DFT results

## In3Hf2Mg in #65
BEEF-vdW results
remark: doubtful: it includes the strain energy of another functional's geometry
energy of formation: -0.11 eV/atom